DFT results

At the r2SCAN level, the (110) surface plane of Fe1 Sc5 Zn4 (space group P4/mmm) (9.1 Å film) (remark: doubtful) shows a surface energy of 1.32 J/m².